DFT results

DFT-r2SCAN run on amorphous InGaZnO4 of low density (5.24 g/cm³), O atom (bonded to 1 In and 2 Ga at 1.84 to 2.11 Å) (the higher in coupling of 2 such), defect-free, quenched sample 1 (remark: such values missed their lab check; a learned potential made the glass) finished: nuclear quadrupole coupling constant C_Q of ¹⁷O = 5.10 MHz, quadrupolar asymmetry parameter ηQ = 0.66